rVV10 predicts that ZrSHCl (R3m) (remark: without LO-TO splitting) has a highest Γ-point phonon frequency of 1296 1/cm. DFT-PBEsol predicts that MgScPdNi (F-43m) (remark: without LO-TO splitting) has a highest Γ-point phonon frequency of 290 1/cm. PET-MAD-S 1.6 (machine-learned potential) gives Cd6PbS3Te4 (R3m) (remark: without LO-TO splitting) a highest Γ-point phonon frequency of 272 1/cm. MACE-MPA-0 (machine-learned potential) predicts that NbMo7 (P4/mmm) (remark: without LO-TO splitting) has a highest Γ-point phonon frequency of 252 1/cm. SevenNet-0 (machine-learned potential) predicts that a freestanding sheet of PbFI (uniaxially strained in-plane by -1%, normal to a shortest lattice vector) (remark: without LO-TO splitting) has a highest Γ-point phonon frequency of 239 1/cm. hybrid DFT (HSE06) predicts that CaOsF6 (R-3m) (remark: without LO-TO splitting) has a highest Γ-point phonon frequency of 662 1/cm. EAM (force field) gives TaNi7 (Fm-3m) (remark: without LO-TO splitting) a highest Γ-point phonon frequency of 322 1/cm. DFT (r2SCAN) predicts that Hf8Ru3Pd (P4/mmm) (remark: without LO-TO splitting) has a highest Γ-point phonon frequency of 184 1/cm. N12 gives Na2ScH5 (P4/mmm) (remark: without LO-TO splitting) a highest Γ-point phonon frequency of 1936 1/cm. PET-OMat-S (machine-learned potential) gives Ba2PdAu3Ga4 (P-4m2) (remark: without LO-TO splitting) a highest Γ-point phonon frequency of 167 1/cm. MACE-MPA-0 (machine-learned potential) gives Sb2Se (C2/m) (remark: doubtful: it relaxed to a cell whose proportions differ from the given one's by over 8%; without LO-TO splitting) a highest Γ-point phonon frequency of 201 1/cm. PET-OMat-S (machine-learned potential) gives VCo3B2 (P6/mmm) (remark: without LO-TO splitting) a highest Γ-point phonon frequency of 747 1/cm.